r2SCAN+U gives the ruthenium vanadium oxide RuVO4 (space group I41md) an elastic shear modulus of 111 GPa and an E-modulus of 292 GPa.

r2SCAN predicts that the manganese iron gallium nitride Mn2Fe5GaN8 (space group I4/mmm) has an elastic shear modulus of 116 GPa and an E-modulus of 297 GPa.

r2SCAN+U predicts that Fr2NiFeO4 (space group R-3) has an elastic shear modulus of 27 GPa and an E-modulus of 71 GPa.

PBEsol gives Mn5N (space group P-6m2) an elastic shear modulus of 156 GPa and an E-modulus of 403 GPa.